With DFT-PBE, we obtain for hexagonal CsMgCl3 (P63/mmc) (+1% biaxial strain in the (0001) plane) a strain normal to the (0001) plane of -0.141 %.
Calculations on Ti3AlC2 (P63/mmc) (+1% biaxial strain in the (0001) plane) with DFT-PBEsol yield a strain normal to the (0001) plane of -0.471 %.
Calculations on ordered In0.5Ga0.5As (P3m1) (+1.6% biaxial strain in the (0001) plane) with DFT-r2SCAN yield a strain normal to the (0001) plane of -0.676 %.
With PBE+D3(BJ), we obtain for ordered Hf0.5Zr0.5S1.5Se0.5 (P3m1) (+2.4% biaxial strain in the (0001) plane) a strain normal to the (0001) plane of -1.038 %.
With rev-vdW-DF2, we obtain for ScGe2SbS5 (P3m1) (+2% biaxial strain in the (0001) plane) a strain normal to the (0001) plane of -1.493 %.
Calculations on ordered WSnS2.5Te1.5 (P3m1) (+1% biaxial strain in the (0001) plane) with r2SCAN+D3(BJ) yield a strain normal to the (0001) plane of -0.482 %.
With DFT-PBEsol, we obtain for InAlO3 (R3c) (-1% biaxial strain in the (0001) plane) a strain normal to the (0001) plane of 0.752 %.
Calculations on LaPrZn6Si4 (P6/mmm) (-1.2% biaxial strain in the (0001) plane) with DFT-PBEsol yield a strain normal to the (0001) plane of 1.297 %.
Calculations on YScGaN3 (P3m1) (-2% biaxial strain in the (0001) plane) with DFT-PBE yield a strain normal to the (0001) plane of 0.975 %.
Calculations on ordered Cd0.4Zn0.6S0.8Se0.2 (R3m) (-1.2% biaxial strain in the (0001) plane) with DFT-PBEsol yield a strain normal to the (0001) plane of 0.840 %.
With DFT-PBE, we obtain for ordered Cs0.5Na0.5F (R-3m) (+1.5% biaxial strain in the (0001) plane) a strain normal to the (0001) plane of -1.036 %.
With DFT-PBE, we obtain for SnGe2Se3 (P-3m1) (+0.5% biaxial strain in the (0001) plane) a strain normal to the (0001) plane of -0.427 %.
Calculations on Ge2Bi2Te5 (R3m) (-1% biaxial strain in the (0001) plane) with rev-vdW-DF2 yield a strain normal to the (0001) plane of 0.868 %.
Calculations on ordered Cd0.5Zn0.5S (P3m1) (+2% biaxial strain in the (0001) plane) with DFT-PBEsol yield a strain normal to the (0001) plane of -1.461 %.
Calculations on CoNiIn (P3m1) (+3% biaxial strain in the (0001) plane) with DFT-PBEsol yield a strain normal to the (0001) plane of -1.645 %.
Calculations on rhombohedral Bi2Se3 (R-3m) (+0.8% biaxial strain in the (0001) plane) with PBE+D3(BJ) yield a strain normal to the (0001) plane of -0.895 %.